Calculated properties

[MACE-MPA-0 (machine-learned potential)] trigonal TaMoCu3Ni3 intermetallic (P3m1, no. 156), 2:2 superlattice: heat of formation = 0.04 eV atom⁻¹
[DFT-PBEsol] GaVO4 (I-4): compression modulus = 9 GPa